Computed values

ZnMgGeO4 [P4122, no. 91]
functional: HSE06
magnetic moment: 0.0 μB/atom

K2NiF4-type HfSr2O4
functional: r2SCAN
magnetic moment: 0.0 μB/atom

Ga2Ru5Hf2 [P3m1, no. 156]
functional: r2SCAN
remark: the magnetic order is undecided
magnetic moment: 0.0 μB/atom

ordered Rb0.5Li0.5Sn [C2/c, no. 15]
functional: r²SCAN+rVV10
magnetic moment: 0.0 μB/atom

Ca4Bi9CdSbO30 [P312]
functional: r²SCAN+rVV10
magnetic moment: 0.0 μB/atom

Sb2SBr4 [P1]
functional: r²SCAN+rVV10
magnetic moment: 0.0 μB/atom

ScZr3C2NHF [R3m, no. 160]
functional: r2SCAN
magnetic moment: 0.0 μB/atom

SmSeO5H [P-1, no. 2]
functional: r²SCAN+rVV10
remark: 4f moments left out
magnetic moment: 0.0 μB/atom

Cu15Sb4BTe20 [I-4]
functional: r2SCAN
magnetic moment: 0.0 μB/atom

Al2Si2O7 [Aea2]
functional: r2SCAN
magnetic moment: 0.0 μB/atom

Sn3O2F2 [Fdd2, no. 43]
functional: r²SCAN+rVV10
magnetic moment: 0.0 μB/atom

RuNa7K8C16 [Pm, no. 6]
functional: r²SCAN0
magnetic moment: 0.0 μB/atom

Fe2Co13 [P-1]
functional: r2SCAN
magnetic moment: 2.0 μB/atom

ZnPd2Si [P21, no. 4]
functional: r2SCAN
magnetic moment: 0.0 μB/atom

BiIrNa [I4/mmm, no. 139]
functional: r²SCAN+rVV10
magnetic moment: 0.0 μB/atom

Cu8HfSc3 [P4/mmm, no. 123]
functional: r2SCAN
magnetic moment: 0.0 μB/atom

Mg3Lu2O6 [R3m, no. 160]
functional: r2SCAN
magnetic moment: 0.0 μB/atom

Al3Ti5N3 [P3m1, no. 156]
functional: r²SCAN+rVV10
magnetic moment: 0.0 μB/atom

CuGaAlO4 [P4122]
functional: r²SCAN+U
magnetic moment: 0.0 μB/atom

BeCdTe2 [Pca21, no. 29]
functional: r²SCAN+rVV10
magnetic moment: 0.0 μB/atom

BiBS3 [R-3, no. 148]
functional: r²SCAN+rVV10
magnetic moment: 0.0 μB/atom

MgS2Br4 [P21212]
functional: r²SCAN+rVV10
magnetic moment: 0.0 μB/atom

Ta2Sc2KN5 [R-3m, no. 166]
functional: r²SCAN+rVV10
magnetic moment: 0.0 μB/atom

orthorhombic Ca3AsN
functional: r2SCAN
magnetic moment: 0.0 μB/atom